DFT results

DFT-PBEsol predicts that substitutional Ta complexed with the vacancy in face-centered cubic Au (minimum-energy geometry along the jump path) (remark: this method missed its lab check) has a minimum principal component of the elastic dipole tensor (positive = expansive) of -7.7 eV, an intermediate principal elastic dipole component (sign convention: positive = expansive) of -7.2 eV and a largest principal value of the elastic dipole tensor (positive for lattice expansion) of -7.2 eV.